Computed values

We ran r2SCAN meta-GGA on Al2Dy2NiO11Sr4 (space group C2/m, monoclinic) and found that its E_form is -3.17 eV atom⁻¹.
When Bi2Cs2PbSn (space group Pnma, orthorhombic) is calculated with r2SCAN meta-GGA, the volume per atom is 50.3 Å³ per atom.